Relaxed structures from a DFT study of these cases:
- a 2-atom In cluster on bare GaAs(110)
- a single In adatom on bare GaAs(110)
- a 3-atom In cluster on bare GaAs(110)
- a 4-atom In cluster on bare GaAs(110)
- a 5-atom In cluster on bare GaAs(110)
- a 6-atom In cluster on bare GaAs(110)

They can include metastable forms and reference structures, such as a clean host or a free molecule. Learned potentials proposed many of the starting structures, and made any amorphous part.

A slab (As30Ga30In4), relaxed in r2SCAN+rVV10 with the first 24 atoms held:
64
Lattice="11.9803 0 0 0 11.2952 0 0 0 27" pbc="T T F"
As 1.997 1.584 2
As 5.99 1.584 2
As 9.984 1.584 2
As 1.997 7.231 2
As 5.99 7.231 2
As 9.984 7.231 2
Ga 0 0.396 2.671
Ga 3.993 0.396 2.671
Ga 7.987 0.396 2.671
Ga 0 6.044 2.671
Ga 3.993 6.044 2.671
Ga 7.987 6.044 2.671
Ga 1.997 2.787 4.159
Ga 5.99 2.787 4.159
Ga 9.984 2.787 4.159
As 0 4.21 4.238
As 3.993 4.21 4.238
As 7.987 4.21 4.238
Ga 1.997 8.434 4.159
Ga 5.99 8.434 4.159
Ga 9.984 8.434 4.159
As 0 9.858 4.238
As 3.993 9.858 4.238
As 7.987 9.858 4.238
Ga 3.991 0.01 6.219
As 1.965 1.391 6.202
As 6.016 1.391 6.202
As 9.982 1.434 6.243
Ga 3.992 5.668 6.23
Ga 7.993 5.658 6.237
Ga 11.971 5.657 6.238
As 1.994 7.09 6.231
As 5.988 7.09 6.23
As 9.983 7.09 6.25
Ga 8.017 11.255 6.252
Ga 11.946 11.253 6.253
Ga 1.957 2.827 8.176
Ga 6.03 2.829 8.174
As 3.992 4.173 8.152
As 7.99 4.291 8.243
As 11.976 4.29 8.244
As 3.993 9.909 8.236
Ga 9.983 2.859 8.268
Ga 2.026 8.43 8.306
Ga 5.96 8.43 8.306
As 8.01 9.8 8.255
As 11.958 9.803 8.261
Ga 9.983 8.29 8.428
Ga 3.995 0.45 9.789
Ga 8.08 0.372 9.76
Ga 11.89 0.376 9.76
Ga 4 5.463 10.192
Ga 8.005 5.762 10.244
Ga 11.964 5.756 10.248
As 2.08 7.116 10.336
As 5.911 7.123 10.339
As 1.943 1.583 10.369
As 6.05 1.583 10.365
As 9.984 1.651 10.47
As 9.987 7.144 10.605
In 1.489 4.093 11.744
In 6.51 4.09 11.74
In 3.989 7.084 12.549
In 4.001 3.929 13.061

A slab (As30Ga30In4), relaxed in r2SCAN+rVV10 with the first 24 atoms held:
64
Lattice="11.9803 0 0 0 11.2952 0 0 0 27" pbc="T T F"
As 1.997 1.584 2
As 5.99 1.584 2
As 9.984 1.584 2
As 1.997 7.231 2
As 5.99 7.231 2
As 9.984 7.231 2
Ga 0 0.396 2.671
Ga 3.993 0.396 2.671
Ga 7.987 0.396 2.671
Ga 0 6.044 2.671
Ga 3.993 6.044 2.671
Ga 7.987 6.044 2.671
Ga 1.997 2.787 4.159
Ga 5.99 2.787 4.159
Ga 9.984 2.787 4.159
As 0 4.21 4.238
As 3.993 4.21 4.238
As 7.987 4.21 4.238
Ga 1.997 8.434 4.159
Ga 5.99 8.434 4.159
Ga 9.984 8.434 4.159
As 0 9.858 4.238
As 3.993 9.858 4.238
As 7.987 9.858 4.238
Ga 0.004 0 6.233
Ga 3.978 0.019 6.228
Ga 7.996 0.032 6.206
As 5.983 1.437 6.236
As 10.001 1.445 6.232
As 1.981 1.455 6.239
Ga 0.005 5.627 6.249
Ga 3.99 5.622 6.244
As 5.995 7.04 6.201
As 9.99 7.049 6.207
As 2 7.07 6.244
Ga 7.998 5.613 6.26
Ga 6.03 8.544 8.12
As 4.021 4.149 8.228
As 7.989 4.168 8.241
Ga 9.947 8.461 8.202
As 3.993 9.89 8.227
As 8.011 9.935 8.178
As 11.968 9.872 8.236
Ga 1.972 2.804 8.326
As 11.937 4.235 8.282
Ga 1.995 8.476 8.276
Ga 6.046 2.679 8.384
Ga 9.961 2.715 8.361
Ga 3.855 5.998 9.73
Ga 0 0.412 9.826
Ga 4.036 0.409 9.844
Ga 11.978 6.082 9.861
Ga 8.061 5.579 10.199
As 5.941 7.166 10.189
Ga 8.048 11.28 10.247
As 9.887 7.241 10.339
As 6.066 1.483 10.535
As 9.973 1.531 10.505
As 2.014 1.583 10.47
As 1.992 7.293 10.493
In 8.107 9.031 11.806
In 5.169 8.192 12.629
In 7.18 5.812 12.673
In 7.165 7.956 14.862

A slab (As30Ga30In4), relaxed in r2SCAN+rVV10 with the first 24 atoms held:
64
Lattice="11.9803 0 0 0 11.2952 0 0 0 27" pbc="T T F"
As 1.997 1.584 2
As 5.99 1.584 2
As 9.984 1.584 2
As 1.997 7.231 2
As 5.99 7.231 2
As 9.984 7.231 2
Ga 0 0.396 2.671
Ga 3.993 0.396 2.671
Ga 7.987 0.396 2.671
Ga 0 6.044 2.671
Ga 3.993 6.044 2.671
Ga 7.987 6.044 2.671
Ga 1.997 2.787 4.159
Ga 5.99 2.787 4.159
Ga 9.984 2.787 4.159
As 0 4.21 4.238
As 3.993 4.21 4.238
As 7.987 4.21 4.238
Ga 1.997 8.434 4.159
Ga 5.99 8.434 4.159
Ga 9.984 8.434 4.159
As 0 9.858 4.238
As 3.993 9.858 4.238
As 7.987 9.858 4.238
As 1.996 1.427 6.244
As 5.98 1.384 6.193
As 10.004 1.396 6.206
Ga 0.017 5.653 6.236
Ga 3.965 5.657 6.234
Ga 7.992 5.686 6.198
As 5.971 7.074 6.213
As 10.001 7.086 6.233
As 1.99 7.11 6.253
Ga 0.019 11.257 6.262
Ga 3.973 11.263 6.252
Ga 7.998 11.279 6.251
As 7.981 4.226 8.121
Ga 5.992 2.825 8.154
Ga 9.957 2.823 8.187
As 11.976 4.228 8.233
As 3.997 4.252 8.227
As 7.986 9.847 8.233
Ga 2.006 2.825 8.284
Ga 6.022 8.4 8.278
Ga 9.945 8.397 8.329
As 4.002 9.841 8.273
As 11.969 9.841 8.295
Ga 2.004 8.397 8.384
Ga 0.046 0.412 9.838
Ga 3.913 0.407 9.812
Ga 0.02 5.993 9.902
Ga 7.996 5.627 10.075
Ga 4.053 5.896 10.05
As 6.007 1.547 10.251
As 9.93 1.564 10.293
Ga 7.987 11.184 10.265
As 6.081 7.193 10.396
As 1.987 1.66 10.496
As 9.939 7.139 10.451
As 2.028 7.173 10.545
In 5.916 4.033 11.642
In 9.531 3.772 12.101
In 7.881 1.127 12.639
In 7.976 6.378 12.888

A slab (As30Ga30In4), relaxed in PBEsol with the first 24 atoms held:
64
Lattice="11.9803 0 0 0 11.2952 0 0 0 27" pbc="T T F"
As 1.997 1.584 2
As 5.99 1.584 2
As 9.984 1.584 2
As 1.997 7.231 2
As 5.99 7.231 2
As 9.984 7.231 2
Ga 0 0.396 2.671
Ga 3.993 0.396 2.671
Ga 7.987 0.396 2.671
Ga 0 6.044 2.671
Ga 3.993 6.044 2.671
Ga 7.987 6.044 2.671
Ga 1.997 2.787 4.159
Ga 5.99 2.787 4.159
Ga 9.984 2.787 4.159
As 0 4.21 4.238
As 3.993 4.21 4.238
As 7.987 4.21 4.238
Ga 1.997 8.434 4.159
Ga 5.99 8.434 4.159
Ga 9.984 8.434 4.159
As 0 9.858 4.238
As 3.993 9.858 4.238
As 7.987 9.858 4.238
Ga 4.009 0.026 6.21
As 1.979 1.397 6.19
As 6.016 1.428 6.227
Ga 3.997 5.647 6.238
As 1.986 7.06 6.2
As 6 7.07 6.227
Ga 11.947 11.284 6.239
As 9.984 1.46 6.256
Ga 7.993 5.629 6.258
Ga 11.964 5.64 6.257
As 9.974 7.089 6.264
Ga 8.01 11.281 6.261
Ga 2.006 2.729 8.232
As 3.979 4.182 8.191
Ga 2.04 8.472 8.187
Ga 5.938 8.495 8.228
As 3.984 9.944 8.193
As 11.972 9.85 8.245
Ga 5.937 2.739 8.31
Ga 10.019 2.838 8.327
As 7.961 4.189 8.272
As 0.053 4.26 8.286
As 7.988 9.87 8.299
Ga 9.991 8.391 8.38
Ga 11.883 0.407 9.798
Ga 8.072 6.027 9.847
Ga 7.989 0.446 9.862
Ga 3.94 5.591 10.172
Ga 0.068 5.881 10.176
As 5.937 7.133 10.286
As 2.118 7.272 10.287
Ga 3.985 11.172 10.333
As 2.01 1.451 10.369
As 5.877 1.515 10.471
As 9.966 1.662 10.525
As 10.025 7.227 10.585
In 1.794 4.038 11.524
In 3.898 8.849 11.885
In 4.608 3.223 12.535
In 4.98 6.247 12.876

A slab (As30Ga30In4), relaxed in rev-vdW-DF2 with the first 24 atoms held:
64
Lattice="11.9803 0 0 0 11.2952 0 0 0 27" pbc="T T F"
As 1.997 1.584 2
As 5.99 1.584 2
As 9.984 1.584 2
As 1.997 7.231 2
As 5.99 7.231 2
As 9.984 7.231 2
Ga 0 0.396 2.671
Ga 3.993 0.396 2.671
Ga 7.987 0.396 2.671
Ga 0 6.044 2.671
Ga 3.993 6.044 2.671
Ga 7.987 6.044 2.671
Ga 1.997 2.787 4.159
Ga 5.99 2.787 4.159
Ga 9.984 2.787 4.159
As 0 4.21 4.238
As 3.993 4.21 4.238
As 7.987 4.21 4.238
Ga 1.997 8.434 4.159
Ga 5.99 8.434 4.159
Ga 9.984 8.434 4.159
As 0 9.858 4.238
As 3.993 9.858 4.238
As 7.987 9.858 4.238
As 1.979 1.413 6.236
As 1.99 7.061 6.237
Ga 4.006 0.011 6.252
As 6.012 1.437 6.264
As 9.984 1.468 6.298
Ga 4.001 5.628 6.284
Ga 7.999 5.616 6.296
Ga 11.966 5.622 6.301
As 6.003 7.072 6.262
As 9.979 7.092 6.301
Ga 8.007 11.274 6.297
Ga 11.949 11.275 6.278
Ga 2.017 2.722 8.328
As 3.98 4.205 8.297
As 7.96 4.198 8.347
Ga 2.045 8.445 8.271
Ga 5.925 8.473 8.306
As 3.98 9.948 8.275
As 11.977 9.853 8.316
Ga 5.933 2.732 8.389
Ga 10.02 2.829 8.413
As 0.056 4.267 8.376
Ga 9.988 8.387 8.45
As 7.981 9.869 8.36
Ga 11.9 0.38 9.944
Ga 8.011 0.409 10
Ga 8.058 6.015 9.987
Ga 3.945 5.569 10.344
Ga 0.042 5.924 10.269
As 5.926 7.162 10.436
As 2.123 7.288 10.429
As 2.036 1.453 10.499
Ga 4.005 11.145 10.455
As 5.894 1.509 10.576
As 9.98 1.669 10.661
As 10.002 7.271 10.711
In 1.738 4.062 11.736
In 3.896 8.875 12.129
In 4.621 3.117 12.752
In 5.033 6.219 13.106

A slab (As30Ga30In4), relaxed in PBEsol with the first 24 atoms held:
64
Lattice="11.9803 0 0 0 11.2952 0 0 0 27" pbc="T T F"
As 1.997 1.584 2
As 5.99 1.584 2
As 9.984 1.584 2
As 1.997 7.231 2
As 5.99 7.231 2
As 9.984 7.231 2
Ga 0 0.396 2.671
Ga 3.993 0.396 2.671
Ga 7.987 0.396 2.671
Ga 0 6.044 2.671
Ga 3.993 6.044 2.671
Ga 7.987 6.044 2.671
Ga 1.997 2.787 4.159
Ga 5.99 2.787 4.159
Ga 9.984 2.787 4.159
As 0 4.21 4.238
As 3.993 4.21 4.238
As 7.987 4.21 4.238
Ga 1.997 8.434 4.159
Ga 5.99 8.434 4.159
Ga 9.984 8.434 4.159
As 0 9.858 4.238
As 3.993 9.858 4.238
As 7.987 9.858 4.238
Ga 0.006 0 6.238
Ga 3.975 0.022 6.231
Ga 7.998 0.037 6.206
As 5.981 1.441 6.239
As 1.979 1.464 6.246
As 10.005 1.451 6.238
Ga 3.986 5.625 6.249
As 5.994 7.04 6.202
As 9.99 7.055 6.213
Ga 0.006 5.629 6.254
Ga 8 5.615 6.26
As 1.998 7.076 6.25
Ga 6.033 8.547 8.121
As 4.024 4.147 8.233
As 7.989 4.165 8.243
Ga 9.946 8.453 8.221
As 3.994 9.894 8.236
As 8.016 9.942 8.188
As 11.964 9.872 8.245
Ga 1.967 2.807 8.338
As 11.929 4.241 8.295
Ga 1.995 8.474 8.292
Ga 6.045 2.672 8.395
Ga 9.961 2.706 8.377
Ga 3.853 6.013 9.725
Ga -0.001 0.423 9.826
Ga 4.035 0.427 9.842
Ga 0.001 6.101 9.87
Ga 8.068 5.579 10.205
As 5.95 7.178 10.204
Ga 8.039 11.285 10.254
As 9.88 7.259 10.375
As 9.966 1.533 10.533
As 2.011 1.598 10.489
As 2.001 7.314 10.52
As 6.067 1.497 10.56
In 8.036 9.017 11.782
In 5.134 8.148 12.647
In 7.182 5.822 12.673
In 7.131 7.954 14.858

A slab (As30Ga30In4), relaxed in rev-vdW-DF2 with the first 24 atoms held:
64
Lattice="11.9803 0 0 0 11.2952 0 0 0 27" pbc="T T F"
As 1.997 1.584 2
As 5.99 1.584 2
As 9.984 1.584 2
As 1.997 7.231 2
As 5.99 7.231 2
As 9.984 7.231 2
Ga 0 0.396 2.671
Ga 3.993 0.396 2.671
Ga 7.987 0.396 2.671
Ga 0 6.044 2.671
Ga 3.993 6.044 2.671
Ga 7.987 6.044 2.671
Ga 1.997 2.787 4.159
Ga 5.99 2.787 4.159
Ga 9.984 2.787 4.159
As 0 4.21 4.238
As 3.993 4.21 4.238
As 7.987 4.21 4.238
Ga 1.997 8.434 4.159
Ga 5.99 8.434 4.159
Ga 9.984 8.434 4.159
As 0 9.858 4.238
As 3.993 9.858 4.238
As 7.987 9.858 4.238
As 5.993 7.048 6.241
Ga 3.977 0.008 6.271
Ga 7.997 0.018 6.252
As 5.983 1.446 6.28
As 1.982 1.467 6.284
As 10.003 1.454 6.276
Ga 0.005 5.62 6.292
Ga 3.984 5.615 6.286
Ga 8 5.605 6.298
As 1.997 7.085 6.292
As 9.989 7.065 6.255
Ga 0.007 11.283 6.278
Ga 6.038 8.533 8.205
As 4.028 4.155 8.305
As 7.987 4.174 8.32
Ga 9.94 8.439 8.309
As 3.994 9.9 8.313
As 11.96 9.881 8.322
As 8.015 9.957 8.284
Ga 1.972 2.789 8.421
As 11.93 4.234 8.356
Ga 1.992 8.461 8.378
Ga 6.047 2.658 8.477
Ga 9.956 2.691 8.455
Ga 3.86 5.991 9.873
Ga 4.032 0.407 9.989
Ga 11.977 0.408 9.974
Ga 0.007 6.058 10.005
Ga 8.066 5.556 10.333
As 5.951 7.203 10.348
Ga 8.037 11.284 10.393
As 9.89 7.253 10.496
As 2.011 1.619 10.63
As 6.064 1.524 10.696
As 9.962 1.564 10.665
As 1.995 7.316 10.653
In 8.063 9.015 11.983
In 7.133 5.72 12.833
In 5.092 8.172 12.83
In 7.149 7.883 15.083

A slab (As30Ga30In5, net moment 1 μB), relaxed in r2SCAN+rVV10 with the first 24 atoms held:
65
Lattice="11.9803 0 0 0 11.2952 0 0 0 27" pbc="T T F"
As 1.997 1.584 2
As 5.99 1.584 2
As 9.984 1.584 2
As 1.997 7.231 2
As 5.99 7.231 2
As 9.984 7.231 2
Ga 0 0.396 2.671
Ga 3.993 0.396 2.671
Ga 7.987 0.396 2.671
Ga 0 6.044 2.671
Ga 3.993 6.044 2.671
Ga 7.987 6.044 2.671
Ga 1.997 2.787 4.159
Ga 5.99 2.787 4.159
Ga 9.984 2.787 4.159
As 0 4.21 4.238
As 3.993 4.21 4.238
As 7.987 4.21 4.238
Ga 1.997 8.434 4.159
Ga 5.99 8.434 4.159
Ga 9.984 8.434 4.159
As 0 9.858 4.238
As 3.993 9.858 4.238
As 7.987 9.858 4.238
Ga 7.992 0.039 6.193
As 5.96 1.4 6.201
As 10.017 1.402 6.201
Ga 0.01 5.647 6.242
Ga 3.979 5.646 6.244
Ga 7.989 5.646 6.245
As 5.987 7.067 6.211
As 9.984 7.073 6.225
As 1.997 1.445 6.252
As 1.996 7.086 6.254
Ga 0.035 11.256 6.259
Ga 3.958 11.26 6.255
Ga 5.97 2.79 8.206
Ga 10.005 2.786 8.211
As 7.988 4.171 8.195
As 11.964 4.279 8.248
Ga 6.038 8.47 8.218
As 7.984 9.962 8.178
Ga 2 2.874 8.286
As 4.016 4.288 8.261
Ga 9.92 8.465 8.251
As 0.019 9.798 8.268
As 3.966 9.809 8.266
Ga 1.996 8.285 8.429
Ga 0.083 0.37 9.782
Ga 3.904 0.384 9.783
Ga 7.966 0.075 10.208
Ga 7.967 5.582 10.177
Ga 0.015 5.717 10.276
Ga 3.978 5.746 10.288
As 6.069 7.185 10.29
As 9.897 7.16 10.331
As 5.96 1.532 10.358
As 10 1.505 10.356
As 1.989 1.647 10.475
As 1.986 7.137 10.619
In 7.865 9.014 11.617
In 5.555 4.029 11.697
In 10.463 3.975 11.699
In 8.296 6.455 12.973
In 7.996 3.506 13.134

A slab (As30Ga30In5, net moment 1 μB), relaxed in r2SCAN+rVV10 with the first 24 atoms held:
65
Lattice="11.9803 0 0 0 11.2952 0 0 0 27" pbc="T T F"
As 1.997 1.584 2
As 5.99 1.584 2
As 9.984 1.584 2
As 1.997 7.231 2
As 5.99 7.231 2
As 9.984 7.231 2
Ga 0 0.396 2.671
Ga 3.993 0.396 2.671
Ga 7.987 0.396 2.671
Ga 0 6.044 2.671
Ga 3.993 6.044 2.671
Ga 7.987 6.044 2.671
Ga 1.997 2.787 4.159
Ga 5.99 2.787 4.159
Ga 9.984 2.787 4.159
As 0 4.21 4.238
As 3.993 4.21 4.238
As 7.987 4.21 4.238
Ga 1.997 8.434 4.159
Ga 5.99 8.434 4.159
Ga 9.984 8.434 4.159
As 0 9.858 4.238
As 3.993 9.858 4.238
As 7.987 9.858 4.238
Ga 7.975 -0.001 6.243
As 1.999 1.422 6.214
As 9.982 1.423 6.217
Ga -0.001 5.685 6.195
As 2.028 7.048 6.201
As 9.951 7.048 6.201
Ga 0 11.293 6.246
Ga 4.006 11.294 6.244
As 5.99 1.439 6.254
Ga 4.028 5.611 6.257
Ga 7.952 5.61 6.258
As 5.99 7.093 6.253
Ga 1.942 2.821 8.228
Ga 10.042 2.819 8.235
As 0 4.316 8.182
Ga 2.018 8.435 8.209
Ga 9.962 8.434 8.209
As 0 9.817 8.195
As 4.019 4.157 8.267
As 7.964 4.154 8.268
Ga 5.99 8.523 8.288
As 3.972 9.932 8.257
As 8.007 9.931 8.255
Ga 5.99 2.635 8.432
Ga 4.079 6.026 9.783
Ga 7.902 6.024 9.782
Ga 0.004 5.718 10.218
Ga 0.003 11.245 10.164
Ga 4.007 0.084 10.288
Ga 7.974 0.079 10.287
As 1.916 1.532 10.303
As 10.066 1.527 10.312
As 2.021 7.169 10.359
As 9.962 7.163 10.357
As 5.992 7.294 10.475
As 5.992 1.486 10.621
In 0.023 3.341 11.602
In 9.536 9.648 11.698
In 2.435 9.66 11.701
In 11.923 0.755 13.001
In 11.978 9.1 13.143

A slab (As30Ga30In5, net moment 1 μB), relaxed in r2SCAN+rVV10 with the first 24 atoms held:
65
Lattice="11.9803 0 0 0 11.2952 0 0 0 27" pbc="T T F"
As 1.997 1.584 2
As 5.99 1.584 2
As 9.984 1.584 2
As 1.997 7.231 2
As 5.99 7.231 2
As 9.984 7.231 2
Ga 0 0.396 2.671
Ga 3.993 0.396 2.671
Ga 7.987 0.396 2.671
Ga 0 6.044 2.671
Ga 3.993 6.044 2.671
Ga 7.987 6.044 2.671
Ga 1.997 2.787 4.159
Ga 5.99 2.787 4.159
Ga 9.984 2.787 4.159
As 0 4.21 4.238
As 3.993 4.21 4.238
As 7.987 4.21 4.238
Ga 1.997 8.434 4.159
Ga 5.99 8.434 4.159
Ga 9.984 8.434 4.159
As 0 9.858 4.238
As 3.993 9.858 4.238
As 7.987 9.858 4.238
Ga 0.012 -0.001 6.244
Ga 3.98 -0.001 6.244
Ga 7.986 -0.001 6.244
As 5.987 1.423 6.216
As 9.985 1.422 6.216
Ga 7.986 5.686 6.194
As 5.956 7.048 6.202
As 10.014 7.048 6.202
As 1.996 1.439 6.254
Ga 0.034 5.611 6.257
Ga 3.957 5.61 6.258
As 1.996 7.093 6.253
Ga 6.045 2.821 8.232
Ga 9.928 2.822 8.231
As 7.986 4.314 8.181
Ga 5.967 8.434 8.212
Ga 10.007 8.435 8.21
As 7.987 9.815 8.193
As 0.025 4.157 8.266
As 3.969 4.158 8.27
Ga 1.998 8.522 8.289
As 4.014 9.933 8.257
As 11.962 9.932 8.257
Ga 1.996 2.636 8.431
Ga 0.085 6.025 9.784
Ga 3.909 6.027 9.785
Ga 7.989 11.253 10.149
Ga 7.988 5.72 10.213
Ga 0.013 0.088 10.283
Ga 3.98 0.086 10.285
As 6.071 1.533 10.312
As 9.904 1.535 10.311
As 5.968 7.168 10.362
As 10.007 7.17 10.36
As 1.996 7.294 10.476
As 1.998 1.49 10.622
In 7.989 3.347 11.62
In 5.547 9.667 11.706
In 10.432 9.663 11.704
In 7.988 0.736 12.987
In 7.99 9.072 13.14

A slab (As30Ga30In5, net moment 1 μB), relaxed in r2SCAN+rVV10 with the first 24 atoms held:
65
Lattice="11.9803 0 0 0 11.2952 0 0 0 27" pbc="T T F"
As 1.997 1.584 2
As 5.99 1.584 2
As 9.984 1.584 2
As 1.997 7.231 2
As 5.99 7.231 2
As 9.984 7.231 2
Ga 0 0.396 2.671
Ga 3.993 0.396 2.671
Ga 7.987 0.396 2.671
Ga 0 6.044 2.671
Ga 3.993 6.044 2.671
Ga 7.987 6.044 2.671
Ga 1.997 2.787 4.159
Ga 5.99 2.787 4.159
Ga 9.984 2.787 4.159
As 0 4.21 4.238
As 3.993 4.21 4.238
As 7.987 4.21 4.238
Ga 1.997 8.434 4.159
Ga 5.99 8.434 4.159
Ga 9.984 8.434 4.159
As 0 9.858 4.238
As 3.993 9.858 4.238
As 7.987 9.858 4.238
Ga 0.002 0.01 6.223
Ga 4.011 0.004 6.242
Ga 7.977 0.002 6.243
As 2.006 1.423 6.207
As 9.978 1.43 6.221
Ga 0 5.662 6.216
As 2.021 7.045 6.208
As 9.959 7.04 6.203
As 5.98 7.086 6.242
As 5.994 1.448 6.266
Ga 4.018 5.61 6.259
Ga 7.95 5.621 6.253
Ga 1.929 2.818 8.213
Ga 10.025 2.87 8.21
As 0.006 4.314 8.225
Ga 1.998 8.423 8.225
Ga 10.014 8.389 8.236
As 0.007 9.841 8.159
As 3.971 9.909 8.247
As 8.012 9.864 8.221
As 3.994 4.192 8.293
As 7.962 4.209 8.284
Ga 5.981 8.493 8.28
Ga 5.984 2.702 8.415
Ga 4.066 6.073 9.823
Ga 7.96 6.078 9.828
Ga 7.95 0.126 10.123
Ga 11.966 11.273 10.121
Ga 3.988 0.154 10.191
As 10.028 1.524 10.277
As 1.904 1.555 10.31
Ga 0.065 5.524 10.406
As 10.065 7.131 10.398
As 1.984 7.182 10.383
As 6.008 7.317 10.484
As 5.992 1.5 10.598
In 9.774 9.744 11.519
In 2.315 9.693 11.676
In 0.11 3.164 11.901
In 0.07 11.228 13.068
In 9.665 1.909 13.23

A slab (As30Ga30In5, net moment 1 μB), relaxed in PBEsol with the first 24 atoms held:
65
Lattice="11.9803 0 0 0 11.2952 0 0 0 27" pbc="T T F"
As 1.997 1.584 2
As 5.99 1.584 2
As 9.984 1.584 2
As 1.997 7.231 2
As 5.99 7.231 2
As 9.984 7.231 2
Ga 0 0.396 2.671
Ga 3.993 0.396 2.671
Ga 7.987 0.396 2.671
Ga 0 6.044 2.671
Ga 3.993 6.044 2.671
Ga 7.987 6.044 2.671
Ga 1.997 2.787 4.159
Ga 5.99 2.787 4.159
Ga 9.984 2.787 4.159
As 0 4.21 4.238
As 3.993 4.21 4.238
As 7.987 4.21 4.238
Ga 1.997 8.434 4.159
Ga 5.99 8.434 4.159
Ga 9.984 8.434 4.159
As 0 9.858 4.238
As 3.993 9.858 4.238
As 7.987 9.858 4.238
Ga 0.004 0.016 6.219
Ga 4.011 0.008 6.243
Ga 7.974 0.006 6.244
As 2.007 1.43 6.218
As 9.977 1.433 6.223
Ga 0 5.669 6.215
As 2.025 7.048 6.212
As 9.957 7.048 6.212
As 5.978 7.091 6.245
As 5.993 1.458 6.273
Ga 4.019 5.608 6.265
Ga 7.949 5.625 6.257
As 0.015 9.83 8.149
Ga 1.922 2.816 8.24
Ga 10.024 2.883 8.206
As 0.006 4.327 8.237
Ga 2.009 8.411 8.245
As 8.012 9.867 8.228
As 3.989 4.193 8.306
As 7.958 4.218 8.296
Ga 10.01 8.387 8.261
Ga 5.978 8.493 8.287
As 3.971 9.914 8.253
Ga 5.98 2.703 8.431
Ga 4.063 6.092 9.826
Ga 7.959 6.11 9.828
Ga 7.937 0.135 10.121
Ga 0.01 11.283 10.082
Ga 3.995 0.148 10.208
As 10.043 1.519 10.273
As 1.902 1.577 10.369
Ga 0.048 5.545 10.417
As 1.976 7.194 10.418
As 10.06 7.166 10.439
As 6.003 7.343 10.5
As 5.992 1.517 10.624
In 9.813 9.823 11.518
In 2.282 9.745 11.66
In 0.009 3.185 11.894
In 0.115 0.051 13.029
In 9.6 1.817 13.193

A slab (As30Ga30In5, net moment 1 μB), relaxed in rev-vdW-DF2 with the first 24 atoms held:
65
Lattice="11.9803 0 0 0 11.2952 0 0 0 27" pbc="T T F"
As 1.997 1.584 2
As 5.99 1.584 2
As 9.984 1.584 2
As 1.997 7.231 2
As 5.99 7.231 2
As 9.984 7.231 2
Ga 0 0.396 2.671
Ga 3.993 0.396 2.671
Ga 7.987 0.396 2.671
Ga 0 6.044 2.671
Ga 3.993 6.044 2.671
Ga 7.987 6.044 2.671
Ga 1.997 2.787 4.159
Ga 5.99 2.787 4.159
Ga 9.984 2.787 4.159
As 0 4.21 4.238
As 3.993 4.21 4.238
As 7.987 4.21 4.238
Ga 1.997 8.434 4.159
Ga 5.99 8.434 4.159
Ga 9.984 8.434 4.159
As 0 9.858 4.238
As 3.993 9.858 4.238
As 7.987 9.858 4.238
As 9.96 7.055 6.25
As 2.006 1.43 6.251
As 9.979 1.435 6.259
As 5.992 1.459 6.309
Ga 4.017 5.6 6.301
Ga 7.95 5.615 6.292
Ga 0.003 5.654 6.258
As 2.024 7.06 6.256
As 5.979 7.1 6.287
Ga 0.003 11.289 6.269
Ga 4.011 11.285 6.286
Ga 7.975 11.286 6.284
Ga 1.924 2.792 8.311
Ga 10.032 2.855 8.288
As 0.009 4.324 8.318
Ga 1.995 8.398 8.337
Ga 10.024 8.369 8.341
As 0.011 9.848 8.256
As 3.969 9.914 8.339
As 8.014 9.862 8.305
As 3.99 4.195 8.367
As 7.961 4.212 8.353
Ga 5.977 8.471 8.379
Ga 5.981 2.695 8.495
Ga 4.06 6.061 9.961
Ga 7.951 6.066 9.957
Ga 7.932 0.14 10.21
Ga 4.003 0.159 10.313
Ga 0.002 11.252 10.274
As 10.028 1.519 10.405
As 1.915 1.576 10.477
Ga 0.069 5.502 10.55
As 10.068 7.134 10.537
As 1.974 7.195 10.538
As 6.005 7.338 10.641
As 5.996 1.543 10.744
In 9.732 9.72 11.725
In 2.319 9.728 11.892
In 0.081 3.164 12.106
In 9.438 1.976 13.326
In 0.006 11.288 13.274

A slab (As30Ga30In5, net moment 1 μB), relaxed in PBEsol with the first 24 atoms held:
65
Lattice="11.9803 0 0 0 11.2952 0 0 0 27" pbc="T T F"
As 1.997 1.584 2
As 5.99 1.584 2
As 9.984 1.584 2
As 1.997 7.231 2
As 5.99 7.231 2
As 9.984 7.231 2
Ga 0 0.396 2.671
Ga 3.993 0.396 2.671
Ga 7.987 0.396 2.671
Ga 0 6.044 2.671
Ga 3.993 6.044 2.671
Ga 7.987 6.044 2.671
Ga 1.997 2.787 4.159
Ga 5.99 2.787 4.159
Ga 9.984 2.787 4.159
As 0 4.21 4.238
As 3.993 4.21 4.238
As 7.987 4.21 4.238
Ga 1.997 8.434 4.159
Ga 5.99 8.434 4.159
Ga 9.984 8.434 4.159
As 0 9.858 4.238
As 3.993 9.858 4.238
As 7.987 9.858 4.238
Ga 0 0.005 6.241
Ga 4.006 0.004 6.242
Ga 7.974 0.004 6.242
As 2 1.429 6.221
As 9.981 1.43 6.223
Ga -0.001 5.691 6.196
As 2.032 7.053 6.208
As 9.948 7.053 6.208
As 5.99 1.449 6.261
Ga 4.029 5.611 6.262
Ga 7.952 5.611 6.262
As 5.99 7.097 6.257
Ga 1.937 2.826 8.242
Ga 10.046 2.825 8.247
As 0 4.328 8.197
Ga 2.023 8.424 8.234
Ga 9.956 8.424 8.234
As 0 9.803 8.179
As 4.017 4.165 8.28
As 7.965 4.163 8.281
Ga 5.989 8.522 8.295
As 3.972 9.936 8.26
As 8.006 9.935 8.258
Ga 5.991 2.644 8.442
Ga 4.08 6.056 9.785
Ga 7.902 6.054 9.785
Ga 0.003 11.232 10.135
Ga 0.003 5.723 10.244
Ga 4.021 0.11 10.267
Ga 7.959 0.104 10.266
As 1.91 1.528 10.325
As 10.071 1.525 10.332
As 2.016 7.19 10.404
As 9.966 7.187 10.403
As 5.991 7.326 10.496
As 5.992 1.516 10.643
In 0.015 3.327 11.624
In 2.426 9.732 11.686
In 9.55 9.723 11.684
In 11.938 0.687 12.959
In 0 8.994 13.079
